Calculated properties

monoclinic Cd2Se3TeZn2 in C2 by a search for surface states (r²SCAN+rVV10) (remark: may differ on a face or cut of like energy) => calculated surface E_g with a semi-local functional 1.27 eV
orthorhombic H2O4SiSr in Fdd2 by a search for surface states (r²SCAN) (remark: a learned potential puts a cut that couldn't be used 0.06 J/m² lower) => calculated surface E_g with a semi-local functional 5.16 eV
tetragonal BiBrCa2 in I4_1/amd by a search for surface states (r²SCAN+rVV10) (remark: a narrow gap among heavy atoms, without spin-orbit coupling) => calculated surface E_g with a semi-local functional 1.26 eV
BeSi4O9 in C2 by a search for surface states (r²SCAN) (remark: may differ on a face or cut of like energy) => calculated surface E_g with a semi-local functional 5.73 eV
trigonal CdTe5Zn4 in P3m1 by a search for surface states (r²SCAN+rVV10) (remark: may differ on a face or cut of like energy) => calculated surface E_g with a semi-local functional 1.42 eV
monoclinic AgAlBeTe4Zn in Pc by a search for surface states (r²SCAN+rVV10) (remark: may differ on a face or cut of like energy) => calculated surface E_g with a semi-local functional 2.10 eV
stannite Cu2GeHgS4 in I-42m by a search for surface states (r²SCAN) (remark: a narrow gap among heavy atoms, without spin-orbit coupling) => calculated surface E_g with a semi-local functional 0.31 eV
monoclinic BaPbS2 in C2/c by a search for surface states (r²SCAN+rVV10) => calculated surface E_g with a semi-local functional 1.92 eV
triclinic Ga2O9Si3 in P-1 by a search for surface states (r²SCAN) (remark: may differ on a face or cut of like energy) => calculated surface E_g with a semi-local functional 3.43 eV
orthorhombic Ag2CaCl8Sn2 in Pnn2 by a search for surface states (r²SCAN+rVV10) => calculated surface E_g with a semi-local functional 2.78 eV
CaMg2AsP in Pnma by a search for surface states (r²SCAN) => calculated surface E_g with a semi-local functional 1.22 eV